First-principles data

interstitial F at the coincidence interface of B20 CoSi(001) with two sheets of graphene, a single solute atom per 0.77 nm², 4:15 in-plane cell ratio, misoriented by 15°, graphene strained 0.8%/-3% by RPBE+D4 (remark: not checked against measurements; an idealized interface, with no sites tried inside the graphene; the interface was relaxed in a higher electronic state) -> segregation energy at the most stable site, relative to an interstitial site in bulk CoSi (negative = favourable) -6.27 eV